Simulation summary

We ran r2SCAN meta-GGA on BaTl2Se4 (Cccm) and found that its reciprocal of the direction-averaged inverse hole effective mass is 0.717 m_0.

When Mg2SnSiN4 (I-42m) is calculated with r2SCAN meta-GGA, the V/N is 12.1 A^3/atom.

When InAlAsP (P-4m2) is calculated with PET-MAD-S 1.6 (machine-learned potential), the isotropic average of the lattice thermal conductivity tensor at 300 K is 21.28 W/(m·K), the basal-plane (⊥ c) lattice thermal conductivity at T = 300 K is 24.80 W/(m·K), the lattice thermal conductivity κ_L along c at 300 K is 14.26 W/(m·K) and the average lattice thermal conductivity of the isotopically pure crystal at 300 K is 21.33 W/(m·K).

We ran DFT (PBEsol) on Cd2Sn2AsP3 (C2) and found that its minimum optical phonon frequency ω_min at the Γ point (imaginary modes negative) is 50.94 1/cm.

We ran PBEsol+DMFT on the cadmium cobalt phosphide CdCo2P2 (I4/mmm) (-0.75% (100) biaxial strain) and found that its long-time d-shell moment in the paramagnet (maximum over sites) is 0.193 μ_B, its max. instantaneous d moment is 1.355 μ_B and its mass enhancement factor is 1.358.

When the Ag-Cu compound AgCu (Pm-3m) is calculated with r2SCAN meta-GGA, the density of states within about 0.2 eV of the Fermi energy is 0.278 states/eV per atom and the mean carrier speed at the Fermi energy is 13.07 10⁵ m/s.

We ran DFT (PBEsol) on Ag2SiSe3 (P21/c) (in the unit cell of Ag2SiS3) (remark: doubtful) and found that its static relative permittivity is 13.8.

When the Ta-Ir-Cu compound TaIrCu2 (I4/mmm) is calculated with r2SCAN meta-GGA, the phonon-limited basal-plane resistivity at 300 K is 24.32 uOhm cm, the phonon resistivity ρ_ph parallel to c at T = 300 K is 62.52 uOhm cm, the electron-phonon interaction constant lambda is 0.806 and the conduction-electron mean free path at 300 K is 5.133 nm.

When the barium cobalt silver carbide Ba2CoAgC (P4/mmm) (pressure: 6 GPa) is calculated with r2SCAN meta-GGA, the volume change is -9.125 %.

When MgLaYAl (F-43m) is calculated with HISS, the computed E_gap is 0.00 eV.

We ran HSE12s on the V-Au compound VAu (P4/nmm) (pressure: 16 GPa) (remark: doubtful) and found that its minimum optical phonon frequency ω_min at the Γ point (imaginary modes negative) is 99.36 1/cm.

We ran SCAN on LiSnAs (P63mc) and found that its density of states within about 0.2 eV of the Fermi energy is 0.228 states/eV per atom.

We ran r2SCAN meta-GGA on the yttrium scandium indium nitride Y2Sc3In2N7 (R3m) (-4.5% (0001) biaxial strain) and found that its V/N is 11.8 A^3/atom.

We ran PET-OMat-S (machine-learned potential) on Cd3HgSe2Te2 (P3m1) and found that its formation energy from the elements is -0.44 eV per atom.

We ran PET-MAD-S 1.6 (machine-learned potential) on Zn4SSeTe2 (I-42m) and found that its stiffness matrix element C44 is 36.25 GPa, its ν_VRH is 0.288, its longitudinal wave velocity of the polycrystalline aggregate is 4.159 km s⁻¹, its polycrystalline transverse sound velocity is 2.269 km s⁻¹ and its Debye temperature from elastic constants is 258.8 K.

When MgCd3S2Te2 (P3m1) is calculated with DFT (PBEsol) (remark: without LO-TO splitting), the ω_max(Γ) is 357 1/cm.

When the strontium calcium antimonide SrCaSb (I4/mmm) (pressure: 2 GPa) is calculated with BEEF-vdW, the minimum optical phonon frequency ω_min at the Γ point (imaginary modes negative) is 64.04 1/cm.

We ran PET-OMAD-S (machine-learned potential) on In5P4Sb (Imm2) and found that its V/N is 27.0 A^3/atom.

When the titanium sulfide Ti5S4 (I4/m) is calculated with HSE06 hybrid DFT, the computed E_gap is 0.00 eV.

We ran PBEsol+D3(BJ) on the Ba-Al-Zn-Ga compound BaAlZn2Ga2 (P-3m1) (in the unit cell of BaMgZn2Ga2) and found that its density of states within about 0.2 eV of the Fermi energy is 0.455 states/eV per atom.

We ran DFT (PBEsol) on C38-type MnAlGe and found that its net spin moment is 0.58 μB/atom. Experimentally, it has a saturation moment per atom of 0.567 μB (Cu2Sb type).

When the Sn-Bi compound SnBi3 (Pmm2) is calculated with DFT-LDA (remark: doubtful), the mean carrier speed at the Fermi energy is 6.512 10⁵ m/s.

When the Ir-Co-Ni compound Ir2CoNi (C2/m) is calculated with DFT-LDA, the density of states within about 0.2 eV of the Fermi energy is 1.521 states/eV per atom, the mean carrier speed at the Fermi energy is 3.035 10⁵ m/s, the spin polarisation of the electronic states near the Fermi level is -11.12 % and the highest spin moment of any atom is 1.374 μ_B.

We ran mTASK on Al2S2Se (Imm2) and found that its electron effective mass is 0.41 m_0.

We ran EAM (force field) on the Co-Ag-Cu compound Co3Ag2Cu (C2/m) and found that its minimum optical phonon frequency ω_min at the Γ point (imaginary modes negative) is 84.83 1/cm.

When WMo2 (P-1) (-1.5% biaxial strain in the (010) plane) is calculated with r2SCAN meta-GGA, the minimum optical phonon frequency ω_min at the Γ point (imaginary modes negative) is 126.2 1/cm.

We ran TASK on SnGe2Si6C (Cm) and found that its electron effective mass is 0.28 m_0.

When HfSiC2 (P3m1) (uniaxial [0001] strain of +1%, laterally clamped) is calculated with MN12-SX, the computed smallest valence-to-conduction band gap at the same k-point is 2.083 eV.

When BaSrRh2Co2As4 (C222) is calculated with SOGGA, the computed E_gap is 0.00 eV.

We ran HSE06 hybrid DFT on the zirconium molybdenum silicide ZrMoSi6 (P4/mmm) (in the unit cell of ZrMoAl6) and found that its density of states within about 0.2 eV of the Fermi energy is 0.544 states/eV per atom, its spin polarisation of the electronic states near the Fermi level is 8.32 % and its highest spin moment of any atom is 0.778 μ_B.

When the barium calcium iodide BaCa2I6 (P-31m) is calculated with r2SCAN meta-GGA, the maximum zone-centre phonon frequency ω_max of the modelled cell is 185.2 1/cm.

When Sr2Zn2In2Al3Ga (C2) is calculated with r2SCAN meta-GGA, the formation energy from the elements is -0.34 eV per atom.